{"compound": "silicon", "system": "pair made of a gallium substitutional and an aluminum substitutional, N↑ − N↓ equivalent to 1 μB at q = -1 and 0 μB at q = -2", "method": "HSE06", "remark": "the pair isn't bound at some charges; from an extrapolated curve; such barriers missed their lab check, and real ones can be far lower", "hole capture barrier Eb (classical, CCD, initial charge state q = -2) [eV]": 1.52}
{"compound": "fluorinated m-HfO2(001) with 7.6 bridging F/nm²", "system": "F atom (in F5Mo; bonded to Mo; F-Mo 1.81 Å; one of 3 alike) of reacted MoF6 (split into F5Mo (on Hf and O) and F (on Hf)), at a coverage of 0.95/nm²", "method": "PBEsol ΔSCF on r2SCAN+rVV10 geometries", "remark": "not checked against measurements; one of several forms of this termination; the surface is metastable, as it has a lower form; other products may be lower; less sure, as electrons probably drifted into a level that the hole pulls down", "chemical shift ΔEb of the fluorine 1s binding energy relative to fluorine bonded to molybdenum in MoF6 vapour [eV]": -1.53}
{"compound": "one fluorine atom introduced into the amorphous W36Si14N50 structure", "system": "averaged over supercells, no ZPE correction", "method": "RPBE on rescaled r2SCAN geometries", "remark": "not checked against measurements; the glass itself settled at a site, which makes this unsure; a most stable site has a host atom moved to another place, and a lower one may have been missed; a cell of the glass isn't fully settled; a learned potential made the glass", "solution energy Es per dissolved atom at the energetically preferred site, from F2 gas [eV]": -3.63}
{"compound": "MgO", "space_group": "Fm-3m", "system": "N on O's site next to interstitial H, charge -1, spin 1/2, about Cs symmetry, nucleus: O with 1 H at 1.91 Å and 6 Mg at 2.02 to 2.26 Å, 1.91 Å from the atom with the most spin, mean of 2 alike", "method": "DD-PBE0 on HSE06 geometries", "remark": "this charge is never the stable one; the sign means little, as η is near 1", "e²qQ/h for ¹⁷O [MHz]": 0.65}
{"compound": "surface reaction SiH4* + Cl* → SiH3* + HCl* on an Ni/Si-terminated NiSi(111) slab precovered with 6.9 Cl adatoms per nm²", "system": "supercell area of 1.16 nm²", "method": "rev-vdW-DF2", "remark": "not checked against measurements; the layer rearranges into a higher form than its reference, and a lower one may exist", "energy of reaction with all species adsorbed separately [eV]": 0.27}
{"compound": "diffusion of titanium along a Σ7 (321)[-111] symmetrical tilt grain boundary in face-centered cubic iridium", "method": "PBEsol", "remark": "the same calculation in r2SCAN missed its lab check", "vacancy-mediated migration barrier of substitutional Ti on Ir sites along [-111], as an Ti–vacancy pair [eV]": 1.64, "vacancy-mediated migration barrier of substitutional Ti on Ir sites along [1-45], as an Ti–vacancy pair [eV]": 1.78}
{"compound": "purple plague", "space_group": "Fm-3m, no. 225", "system": "yttrium incorporated on the aluminum sublattice", "method": "PBEsol on r2SCAN geometries", "remark": "not checked against measurements; may not be converged with the cell's size", "heat of solution of yttrium (references: bulk Y and bulk Al) [eV]": 0.50}
{"compound": "a shorted capacitor of polar (Pca21) HfO2 (001) between Si-ended WSi2(001) electrodes", "system": "8 cation planes thick, tetragonal WSi2 strained to fit the film, abrupt single-domain model, polarization counted from cubic fluorite, polarized from bottom to top, with one O moved from the film's outermost layer into the electrode at the top interface, one per 52 Å², neutral cell, planes counted from the interface that the polarization points away from", "method": "r2SCAN+rVV10", "remark": "not checked against measurements", "mean Bader charge per cation in cation plane 7 [e]": 2.65, "mean Bader charge per cation in cation plane 8 [e]": 2.26}
{"compound": "c-boron phosphide", "system": "arsenic interstitial, defects of charge +1 at 1 × 10²⁰ cm⁻³, no scattering by free electrons or holes", "method": "HSE06 (partly with r2SCAN force constants) + T-matrix and Boltzmann transport", "remark": "the same calculation in r2SCAN missed its lab check on dopants that give free carriers; from a small supercell, whose images affect the defect strongly", "mean inverse phonon lifetime at 1.5 THz from defect-induced force-constant changes alone [ns⁻¹]": 0.25, "mean inverse phonon lifetime at 2 THz from defect-induced force-constant changes alone [ns⁻¹]": 0.92, "mean inverse phonon lifetime at 3 THz from defect-induced force-constant changes alone [ns⁻¹]": 7.8, "mean inverse phonon lifetime at 4 THz from defect-induced force-constant changes alone [ns⁻¹]": 96, "mean inverse phonon lifetime at 6 THz from defect-induced force-constant changes alone [ns⁻¹]": 160, "mean inverse phonon lifetime at 8 THz from defect-induced force-constant changes alone [ns⁻¹]": 130}
{"compound": "gallium zinc oxide (amorphous, 5 Ga per 1 Zn)", "system": "Ga atom (bonded to 5 O; 3.60 Å from the defect) at an O vacancy holding one H (charge +1; as H on metal; the missing O was bonded to 3 Ga; nearest metals Ga at 1.9 Å, Ga at 2.0 Å, Ga at 2.1 Å, Ga at 3.0 Å and Ga at 3.5 Å)", "method": "r2SCAN", "remark": "not checked against measurements; a learned potential made the glass; without the cell's charged background, about 0.2 eV higher per unit of positive charge; with the core hole its sign may differ", "initial-state Ga 1s core-level shift (CLS) from the mean Ga binding energy in the defect-free film [eV]": -0.17, "initial-state Ga 1s core-level shift (CLS) from the same atom's binding energy in the pristine structure [eV]": 0.07}
{"compound": "reaction Ru(C2H5)Cp(CO)2* → Ru(C2H5)(CO)2* + (Cp)* on Ru(10-15) precovered with 4.1 C2H5 per nm²", "system": "supercell area of 1.69 nm²", "method": "rev-vdW-DF2", "remark": "this method missed its lab check on clean surfaces' barriers; the barrier may be far too high, as the path may not begin at the reactant's lowest pose; the saddle has no imaginary mode on a rigid slab; DFT didn't follow the whole path; it binds differently on the clean surface; the clean surface's value is doubtful", "change in transition-state energy from the clean surface, with both energies relative to the gas [eV]": 1.87}
{"compound": "Ni(CO)4(ads) on NiSi2(111) with Si termination and a precoverage of 15.6 Si/nm²", "system": "supercell area of 1.15 nm²", "method": "rev-vdW-DF2", "intramolecular Ni–C bond length of the adsorbed species [angstrom]": 1.81, "intramolecular C–O bond length of the adsorbed species [angstrom]": 1.15}
{"compound": "4H-SiC", "space_group": "P63mc", "system": "Mg on Si's site next to P on C's site, 4H polytype, charge +1, spin 1, on the quasi-cubic site of C and the quasi-cubic site of Si, about Cs symmetry, nucleus: P with 3 Si at 2.14 to 2.16 Å and 1 Mg at 2.36 Å, part of the defect, 3.19 Å from the atom with the most spin", "method": "PBEsol on HSE06 geometries", "site spin magnetisation (Voronoi-cell integration) [electrons]": 0.097}
{"compound": "the product complex of the gas-phase abstraction Pt(MeCp)(CH3)3 + O → Pt(MeCp)(CH2)(CH3)2 + OH", "system": "triplet", "method": "PW6B95-D3(BJ)//ωB97X-D3(BJ)", "remark": "not checked against measurements", "enthalpy change from the free reactants at 298 K [kJ/mol]": -41.9}
{"compound": "zinc-blende GaP", "space_group": "F-43m", "system": "Au on Ga's site, charge +1, spin 3/2, about Td symmetry, nucleus: Ga with 4 P at 2.36 Å, 6.67 Å from the atom with the most spin, mean of 12 alike", "method": "PBEsol on HSE06 geometries", "remark": "the ground state is unsure; a mean over unlike nuclei or directions; not a gapped ground state in this method; the isotropic part lacks core polarization", "gallium-69 contact hyperfine constant [MHz]": -2.92, "⁶⁹Ga anisotropic hyperfine parameter b (A∥ = a + 2b) [MHz]": -0.10}
{"compound": "gas-phase TS for protolytic formation of GeH(NH2)3 from GeH2(NH2)2 and NH3 with release of H2", "system": "on the singlet potential energy surface", "method": "ωB97X-D3(BJ)", "d(Ge–H) of the breaking bond [angstrom]": 2.07, "Ge-H Mayer bond order (breaking bond)": 0.39, "d(H–N) of the breaking bond [angstrom]": 1.20, "H-N Mayer bond order (breaking bond)": 0.52, "length of the forming Ge–N bond [angstrom]": 1.97, "MBO(Ge···N) for the bond being formed": 0.68}